{"compound": "W(CH3)6(a) → W(CH2)(CH3)5(a) + H(a) on Si-terminated t-WSi2(112) predosed to a coverage of 6.4 Cl atoms/nm²", "system": "slab area 1.24 × 10⁻¹⁴ cm² per cell", "method": "optB88-vdW//rev-vdW-DF2", "remark": "the same calculation in rev-vdW-DF2 missed its lab check on clean surfaces' barriers; the layer has a lower arrangement that the search missed; the surface itself rearranges; the layer rearranges into a higher form than its reference, and a lower one may exist; may include a further rebuilding of the surface; only an estimate, as no saddle converged", "transition-state energy relative to the gas-phase reactant [eV]": 0.49}
{"compound": "bare Ta(110)", "system": "ordered monolayer of the carboxylic acid C13H23F3O2 (R-COOH → RCOO* + ½ H2, R = 12,12,12-trifluorododecyl)", "method": "rev-vdW-DF2", "remark": "not checked against measurements; a small difference, which magnifies errors; at one density or more, a carboxylate has bent over, and binds through its carbon too", "incremental reaction energy per added molecule (3.26 → 3.72 nm⁻², negative if exothermic) [eV]": -2.9, "incremental reaction energy per added molecule (3.72 → 4.35 nm⁻², negative if exothermic) [eV]": -3.2}